DFT results

With HSE06 ΔSCF on r²SCAN+rVV10 geometries, we obtain for a surface Zn atom (bonded to 3 O, and to N of the adsorbate; 1.6 Å below the adsorbate-free surface's top heavy atom) beside intact adsorbed In(NMe2)3 on bare a-InGaZnO4 surface (adsorption density 0.86 nm⁻²) (remark: its lab check passed, but had no case like this; one small patch, and a learned potential made the glass; its calibration, in a metal, may not carry over) a core-level Zn 2p3/2 binding energy (from the vacuum level of the adsorbate-free surface, calibrated to one measured line) of 1027.55 eV. Calculations on a Zn atom (in C2H5Zn; bonded to C, and to 2 Si and 2 Ni of the surface) of reacted ZnEt2 (split into C2H5Zn (on Ni and Si) and C2H5 (on Si)) on bare Pnma-NiSi(010) (shortest cell edge along b) (adsorption density 0.44 nm⁻²) with PBEsol ΔSCF on r²SCAN+rVV10 geometries (remark: its lab check passed, but had no case like this; the thin slab distorts; the surface is metastable, as it has a lower form; its calibration, in a metal, may not carry over; other products may be lower) yield a core-level Zn 2p3/2 binding energy (from the Fermi level, calibrated to one measured line) of 1021.27 eV. With PBEsol ΔSCF on r²SCAN+rVV10 geometries, we obtain for a surface Zn atom (bonded to 3 O, and to O of the adsorbate; 0.1 Å above the adsorbate-free surface's top heavy atom; one of 2 alike) beside the adsorbed product of the step MoO2Cl* → MoO2* + Cl* (earlier: MoO2Cl2 dissociates at its bond to Cl) on adsorbate-free wurtzite-type ZnO(10-10) (adsorption density 0.75 nm⁻²) (remark: its lab check passed, but had no case like this; its calibration, in a metal, may not carry over; the product may have lower forms) a core-level Zn 2p3/2 binding energy (from the vacuum level of the adsorbate-free surface, calibrated to one measured line) of 1025.99 eV. With RPBE ΔSCF on r²SCAN+rVV10 geometries, we obtain for a Zn atom (bonded to 2 C) of gaseous diisopropylzinc (Zn(iPr)2) (isolated molecule) (remark: its lab check passed, but lacked some of these elements; its calibration, in a metal, may not carry over) a core-level Zn 2p3/2 binding energy (from the vacuum level, calibrated to one measured line) of 1028.11 eV. With RPBE ΔSCF on r²SCAN+rVV10 geometries, we obtain for a Zn atom (in C2H5Zn; bonded to C, and to 3 Rh of the surface) of the adsorbed product of the step ZnEt2 → ZnEt* + Et* on adsorbate-free Rh(111) (adsorption density 1.01 nm⁻²) (remark: its lab check passed, but had no case like this; its calibration, in a metal, may not carry over; the product may have lower forms) a core-level Zn 2p3/2 binding energy (from the Fermi level, calibrated to one measured line) of 1020.79 eV. Calculations on a Zn atom (in C2H5Zn; bonded to C, and to 3 O of the surface) of the adsorbed product of the step O-H* + ZnEt2 → O-ZnEt* + C2H6 on hydroxylated α-Al2O3(0001) (15.3 bridging OH/nm²) (adsorption density 0.73 nm⁻²) with HSE06 ΔSCF on r²SCAN+rVV10 geometries (remark: its lab check passed, but had no case like this; its calibration, in a metal, may not carry over; the product may have lower forms) yield a core-level Zn 2p3/2 binding energy (from the vacuum level of the adsorbate-free surface, calibrated to one measured line) of 1025.65 eV.